First-principles data

BiInO3 in R3c, (11-20) face, d_slab = 11.7 Å; MACE-MPA-0 (machine-learned potential); surface energy 0.85 J/m2
CsSnS3 in P-1, (110) face, d_slab = 7.2 Å; HSE06; surface energy 0.13 J/m2
Zr2CoNi in P21/m, (010) surface, 4.0 Å film; HISS (remark: doubtful: it includes the strain energy of another functional's geometry); surface energy 2.07 J/m2
Ru2IrSi3 in P4/mmm, (101) face, d_slab = 11.2 Å; r2SCAN; surface energy 1.62 J/m2
NiCuIn4 in P4/mmm, (101) face, d_slab = 14.3 Å; PBEsol; surface energy 0.94 J/m2
Sc2Ge2Te5 in Cm, (010) face, d_slab = 11.7 Å; optPBE-vdW (remark: doubtful: it includes the strain energy of another functional's geometry); surface energy 0.29 J/m2
chalcopyrite GaAlAs2 in I-42d, (110) surface, 14.0 Å film; LDA (remark: doubtful: it includes the strain energy of another functional's geometry); surface energy 0.90 J/m2
LaYIrGa in Amm2, (010) face, d_slab = 4.2 Å; PET-OMat-S (machine-learned potential); surface energy 0.71 J/m2
InSnBi in P3m1, (11-20) surface, 3.4 Å film; HSE12s (remark: doubtful: it includes the strain energy of another functional's geometry); surface energy 0.37 J/m2
WInO4 in Cmmm, (010) face, d_slab = 7.0 Å; PBEsol; surface energy 0.65 J/m2
Sr2Au2Al in Fdd2, (100) face, d_slab = 10.8 Å; SevenNet-0 (machine-learned potential); surface energy 0.47 J/m2
Ca8PN4 in F-43m, (001) face, d_slab = 5.2 Å; PBEsol; surface energy 0.51 J/m2